DFT results

DFT (r2SCAN) run on Mg₂V₂O₇ (space group C2/m), fluorine substituting for oxygen (4-fold site), 1 of 21 replaced finished: theoretical gap between filled and empty levels = 0.610 eV
PET-OMat-S (machine-learned potential) run on Ba₆Ag₅Ga (space group C2/m), neutral barium vacancy (14-fold site), 24-atom host supercell, chemical potentials taken from the elemental phases (remark: doubtful: the cell, or its vacuum, may be too small for this result) finished: formation energy = 0.84 eV
DFT (LDA) run on Rb₂AgAuH₆ (space group I4/mmm), neutral silver vacancy, 40-atom supercell finished: net spin moment of the cell = 1.003 μB, largest spin moment on one atom = 0.121 μB
OFR2 run on CdB2 (space group P6/mmm) finished: density of states within about 0.4 eV of the Fermi level = 0.242 states/eV per atom